α-cristobalite SiO2(101) surface with 2.4 OSi(CH3)3 and 2.4 OH groups per nm², C atom (in C4F6; bonded to F and 2 C, and to Si of the surface) of reacted hexafluorobutadiene (turned into C5H3F6 (with CH3 from the slab, on Si)), surface coverage 0.61 nm⁻² by r2SCAN ΔSCF on r2SCAN+rVV10 geometries (remark: not checked against measurements; one of several forms of this termination; other products may be lower) => core-level C 1s binding-energy shift (relative to C bonded to 2 C and F in gaseous C4F6) -2.14 eV, initial-state part of the C 1s shift (relative to C bonded to 2 C and F in gaseous C4F6) -0.92 eV, final-state (screening) part of the C 1s shift (relative to C bonded to 2 C and F in gaseous C4F6) -1.22 eV
amorphous Al2O3 with 7.2 F atoms/nm², C atom (bonded to 3 H and C) of intact adsorbed EtOH, surface coverage 0.90 nm⁻² by PBEsol ΔSCF on r2SCAN+rVV10 geometries (remark: not checked against measurements; one small patch, and a learned potential made the glass; the surface is metastable, as it has a lower form) => core-level C 1s binding-energy shift (relative to C bonded to 3 H and C in gaseous EtOH) 0.77 eV
Ru(0001) surface with a 1/4 ML p(2×2) oxygen adlayer in hcp hollow sites, C atom (bonded to 3 H and Hf) of intact adsorbed HfCp2Me2, surface coverage 0.99 nm⁻² by PBEsol ΔSCF on r2SCAN+rVV10 geometries (remark: not checked against measurements; at best metastable, as a reacted form is lower; the hole is probably overscreened in this small cell) => core-level C 1s binding-energy shift (relative to C bonded to 3 H and Hf in gaseous HfCp2Me2, after adding the adsorbate-free surface's work function) 0.43 eV
amorphous Si3N4 (NH2: 4.3 nm⁻², NH: 4.3 nm⁻²), C atom (bonded to 2 H and 2 C; one of 2 alike) of intact adsorbed BuNH2, surface coverage 0.86 nm⁻² by r2SCAN ΔSCF on r2SCAN+rVV10 geometries (remark: not checked against measurements; one small patch, and a learned potential made the glass; the surface is metastable, as it has a lower form; a bond of the surface opens) => core-level C 1s binding-energy shift (relative to C bonded to 2 H and 2 C in gaseous BuNH2, 1.52 and 1.52 Å from its heavy neighbours) -0.51 eV, initial-state part of the C 1s shift (relative to C bonded to 2 H and 2 C in gaseous BuNH2, 1.52 and 1.52 Å from its heavy neighbours) 0.39 eV, final-state (screening) part of the C 1s shift (relative to C bonded to 2 H and 2 C in gaseous BuNH2, 1.52 and 1.52 Å from its heavy neighbours) -0.90 eV
pristine monoclinic HfO2(-111), C atom (bonded to 3 H and C; one of 4 alike) of intact adsorbed Hf(NEtMe)4, surface coverage 0.76 nm⁻² by HSE06 ΔSCF on r2SCAN+rVV10 geometries (remark: not checked against measurements) => core-level C 1s binding-energy shift (relative to C bonded to 3 H and C in gaseous Hf(NEtMe)4) -0.22 eV
bare Mo(110), C atom (in CH3; bonded to 3 H, and to 3 Mo of the surface; one of 2 alike) of the adsorbed product of the step AlMe2* → AlMe* + Me* (earlier: AlMe3 monomer dissociates at its bond to Me), coverage 0.89 per nm² by r2SCAN ΔSCF on r2SCAN+rVV10 geometries (remark: not checked against measurements; the product may have lower forms) => core-level C 1s binding-energy shift (relative to C bonded to 3 H and Al in gaseous AlMe3, after adding the adsorbate-free surface's work function) -0.65 eV, initial-state part of the C 1s shift (relative to C bonded to 3 H and Al in gaseous AlMe3, after adding the adsorbate-free surface's work function) 2.63 eV, final-state (screening) part of the C 1s shift (relative to C bonded to 3 H and Al in gaseous AlMe3, after adding the adsorbate-free surface's work function) -3.28 eV